Calculated properties

With r²SCAN+rVV10, we obtain for calcium copper zinc antimonide (Ca2CuZn2Sb3) (space group P6_3/mmc) a volume-normalised absorption cross-section of a small spherical particle in water over 400–700 nm of 6.4 μm²/μm³ and a volume-normalised absorption cross-section of a small spherical particle in water over 700–1350 nm of 0.33 μm²/μm³.
Calculations on intermetallic Ti2Pd2Pt5 (space group C2/m) with r²SCAN yield a volume-normalised absorption cross-section of a small spherical particle in water over 400–700 nm of 8.1 μm²/μm³ and a volume-normalised absorption cross-section of a small spherical particle in water over 700–1350 nm of 3.6 μm²/μm³.
Calculations on intermetallic CaLa2Mg3 (space group P4/mmm) with r²SCAN yield a volume-normalised absorption cross-section of a small spherical particle in water over 400–700 nm of 23 μm²/μm³ and a volume-normalised absorption cross-section of a small spherical particle in water over 700–1350 nm of 5.8 μm²/μm³.
With r²SCAN, we obtain for intermetallic YPd4Au2 (space group I4/mmm) a volume-normalised absorption cross-section of a small spherical particle in water over 400–700 nm of 17 μm²/μm³ and a volume-normalised absorption cross-section of a small spherical particle in water over 700–1350 nm of 5.5 μm²/μm³.
With r²SCAN, we obtain for intermetallic YCuZnIn (space group F-43m) a volume-normalised absorption cross-section of a small spherical particle in water over 400–700 nm of 14 μm²/μm³ and a volume-normalised absorption cross-section of a small spherical particle in water over 700–1350 nm of 5.9 μm²/μm³.
With r²SCAN, we obtain for Hf2FeZn (space group P4/mmm) a volume-normalised absorption cross-section of a small spherical particle in water over 400–700 nm of 12 μm²/μm³ and a volume-normalised absorption cross-section of a small spherical particle in water over 700–1350 nm of 6.0 μm²/μm³.
Calculations on intermetallic CrFePt2 (space group I-4m2) with r²SCAN yield a volume-normalised absorption cross-section of a small spherical particle in water over 400–700 nm of 11 μm²/μm³ and a volume-normalised absorption cross-section of a small spherical particle in water over 700–1350 nm of 3.3 μm²/μm³.
Calculations on palladium zirconium selenide (PdZr2Se6) (space group C2/m) with r²SCAN+rVV10 yield a volume-normalised absorption cross-section of a small spherical particle in water over 400–700 nm of 11 μm²/μm³ and a volume-normalised absorption cross-section of a small spherical particle in water over 700–1350 nm of 7.4 μm²/μm³.